First-principles data

| Compound | Symmetry | System | Method | Remark | Result |
|---|---|---|---|---|---|
| the reaction Rh(C2H4)2Cp(g) + 2 AlH(CH3)2(g) → RhAl(s) + AlCp(g) + 1/3 CH2CHCCH(g) + 2 C2H4(g) + H2(g) + 8/3 CH4(g) | - | - | CCSD(T) with measured sublimation enthalpies and rev-vdW-DF2's formation energy of the solid | - | change in enthalpy on reaction, ΔH, at 298 K -2.37 eV |
| HF-mediated Ge–O cleavage of Ge(OH)2F-OSiH3 in water (cluster model for the oxide of SiGe) | - | extra explicit waters: 3, etchant: 1 M, mechanism: associative | B3LYP-D4/C-PCM | this method missed its lab check | free energy rise between the two structures that determine the ωB97M-V barrier (25 °C) 22.0 kJ/mol |
| rs-Al0.75Sc0.25N doped with 4.17 cation% Zn and 4.17 anion% O | - | σ = 0, single SQS configuration, Al34Sc12Zn2N46O2 | HSE06 on r2SCAN+rVV10 geometries | the same calculation in r2SCAN+rVV10 missed its lab check | energy relative to the wurtzite phase 185.3 meV per formula unit |
| gas-phase reaction [B(vinyl)3]2 → 2 B(vinyl)3 | - | - | CCSD(T)//PBE0-D3(BJ) | not checked against measurements; the dimer is a loose pair | ΔH_diss at 298 K 16.0 kJ/mol |
| Ga-substituted h-BN monolayer with an adjacent V_N, Ga on the B sublattice, free-standing | - | - | r2SCAN+rVV10 | not checked against measurements | binding energy of the complex (> 0 is attractive) for neutral pair from neutral constituents 3.86 eV |
| bare CoSi2(111) slab whose topmost trilayer is Si–Co–Si | - | C atom (bonded to 3 H and C; one of 4 alike) of intact adsorbed Si(OEt)4, at a coverage of 0.91/nm² | PBEsol ΔSCF on r2SCAN+rVV10 geometries | not checked against measurements; the hole is probably overscreened in this small cell | core-level C 1s binding-energy shift (relative to C bonded to 3 H and C in gaseous Si(OEt)4, after adding the adsorbate-free surface's work function) -0.13 eV |
| carbon (C) | #227 | C-C pair (C_{i}–C_{i}), minimum-energy configuration at every charge state | DFT-HSE06 | - | relaxation volume ΔV_rel of the 0 charge state 18.9 Å³; min. slope of formation energy vs. (001) biaxial tensile strain across orientational variants of the defect, charge 0 -1167 meV/%; max. slope of formation energy vs. (001) biaxial tensile strain across orientational variants of the defect, charge 0 -626 meV/%; dE_f/dε for uniaxial stress ∥ [110] (ε > 0 in tension, q = 0, min. over orientations) -627 meV/%; highest slope of formation energy vs. tensile strain among defect orientations, uniaxial stress along [110], charge 0 -140 meV/% |
| HCl adsorbed on α-cristobalite SiO2(101) with 2.4 OSiMe3 and 2.4 OH per nm² | - | coverage 0.61 per nm², intact | RPBE-D3//r2SCAN+rVV10 | not checked against measurements; distant slab atoms move, so it may depend on the cell's size; one of several forms of this termination | electronic adsorption energy ΔE_ads, exothermic negative -0.41 eV |
| Al(CH3)2 adsorbed on the Co (0001) facet | - | - | optB88-vdW//rev-vdW-DF2 | the same calculation in rev-vdW-DF2 missed its lab check | E_form (ref. Al(s), CH4(g), H2(g)) -0.05 eV |
| amorphous InGaZnO4 with 6.9 OH per nm² | - | reaction O-InCl2* + H2O → O-InCl(OH)* + HCl (co-reactant's ligand exchange; following O-H* + InCl3 → O-InCl2* + HCl; the grafted In is bonded to three O of the surface), 1.16 nm² cell | RPBE//r2SCAN+rVV10 | r2SCAN+rVV10 missed its lab check on barriers; a higher saddle may lie on the way; a lower path may exist; no saddle was found; one patch of a glass that a learned potential made | activation barrier relative to the adsorbed state 0.87 eV |
| gas-phase dissociative ionization e⁻ + AsH2(iPr) → AsH(iPr) + H⁺ + 2 e⁻ | - | - | r2SCAN-D4//ωB97X-D3(BJ) | not checked against measurements | thermochemical onset at 0 K 16.62 eV |
| AlAu | #11 | Au–Al vacancy pair, beta = 92° | RPBE + transition-state theory with r2SCAN vibrations | the same calculation in r2SCAN missed its lab check on diffusion in compounds; a lower path may exist | decadic logarithm of the defect diffusivity in cm²/s at 300 °C, across (001) -7.3 |